[AM05] VPd₃ [R3̄m]: theoretical bandgap energy = 0.0 eV
[hybrid DFT (HSE06)] Pt₄Pd₃Si [I4/mmm]: theoretical bandgap energy = 0.0 eV
[hybrid DFT (HSE06)] RaSrPd₂O₆ [P3m1]: theoretical bandgap energy = 3.2 eV
[DD-RSH-CAM] Mg₃NiO₄ [Pm3̄m], under uniaxial strain of -3% in the [110] direction: theoretical bandgap energy = 6.4 eV
[DFT-PBEsol] Rb₂AuH [R3̄m], in the unit cell of Cs₂AuH: theoretical bandgap energy = 2.1 eV
[hybrid DFT (HSE06)] Pd₈CuAu [Cmmm]: theoretical bandgap energy = 0.0 eV
[hybrid DFT (HSE06)] In2Si [I4/mcm], on the lattice of In2Al: theoretical bandgap energy = 0.0 eV
[hybrid DFT (HSE06)] AuGeP [P3m1]: theoretical bandgap energy = 0.0 eV
[DFT-PBEsol] TaPt₂Se₄Te₂ [C2/m]: theoretical bandgap energy = 0.0 eV
[B3PW91] Al₃NP₂ [P3m1], under biaxial strain of -3% in the (0001) plane: theoretical bandgap energy = 1.1 eV
[MVS] ordered MgSe₀.₅S₀.₅ [P4̄m2], superlattice with 2/2 periodicity: theoretical bandgap energy = 4.2 eV
[hybrid DFT (HSE06)] SrAlInSnO₆ [R3], under biaxial strain of -2% in the (112̄0) plane: theoretical bandgap energy = 4.6 eV
[DFT (LDA)] Sc₂SnS₄ [R3̄m], in the unit cell of Sc₂GeS₄: theoretical bandgap energy = 0.0 eV
[hybrid DFT (HSE06)] Ba2LaTaO6 [C2/m]: theoretical bandgap energy = 5.1 eV
[WC] Pt8SnGe [C2/m]: theoretical bandgap energy = 0.0 eV
[hybrid DFT (HSE06)] tungsten(III) fluoride [C2/m], under biaxial strain of +2.4% in the (001) plane: theoretical bandgap energy = 1.1 eV